{"compound": "Ti-Co compound TiCo5", "space_group": "F-43m, no. 216", "method": "r²SCAN", "remark": "doubtful", "net magnetic moment μ [μB/atom]": 1.24}
{"compound": "CsRbIrCl4Br2", "space_group": "I-4m2, no. 119", "system": "+2.4% biaxial strain in the (001) plane", "method": "PBEsol", "net magnetic moment μ [μB/atom]": 0.11}
{"compound": "Ni-Pd-Ga compound Ni2Pd8Ga", "space_group": "C2/m, no. 12", "system": "spins ferromagnetic", "method": "PBEsol", "net magnetic moment μ [μB/atom]": 0.25}
{"compound": "Fe-Co-Ni compound FeCo4Ni8", "space_group": "C2/m, no. 12", "system": "at 8 GPa", "method": "HSE06", "net magnetic moment μ [μB/atom]": 1.29}
{"compound": "tantalum vanadium oxide (TaV3O8)", "space_group": "R-3, no. 148", "method": "TM", "net magnetic moment μ [μB/atom]": 0.33}
{"compound": "Mn-Ni-Al compound Mn6NiAl", "space_group": "Pm-3, no. 200", "method": "r2SCAN+rVV10", "net magnetic moment μ [μB/atom]": 2.79}
{"compound": "iron nickel zinc phosphide (Fe2NiZnP)", "space_group": "P4/mmm, no. 123", "method": "LDA", "remark": "not the ground state", "net magnetic moment μ [μB/atom]": 0.67}
{"compound": "lanthanum iron oxide (LaFeO3)", "space_group": "Imma, no. 74", "system": "+1.6% biaxial strain in the (001) plane", "lab value": "unstrained LaFeO3 (orthorhombic perovskite, Pnma): saturation moment per atom = 0.0088 μB (single crystal, in a saturating field, weak ferromagnetic moment of canted antiferromagnet)", "method": "vdW-DF2", "net magnetic moment μ [μB/atom]": 0.78}
{"compound": "CoRuNi16", "space_group": "C2/m", "system": "on the lattice of CoRuCu16", "method": "PBEsol", "net magnetic moment μ [μB/atom]": 0.74}
{"compound": "Mn2CrGeS6", "space_group": "R3", "method": "SOGGA11", "net magnetic moment μ [μB/atom]": 0.60}
{"compound": "Ba6Re2N6O", "space_group": "R-3, no. 148", "system": "-0.8% biaxial strain in the (0001) plane", "method": "r²SCAN", "remark": "doubtful: the run may have ended in a false, metastable or unconverged electronic or spin state", "net magnetic moment μ [μB/atom]": 0.00}
{"compound": "yttrium iron carbide (Y2FeC)", "space_group": "Immm, no. 71", "method": "LDA", "net magnetic moment μ [μB/atom]": 0.13}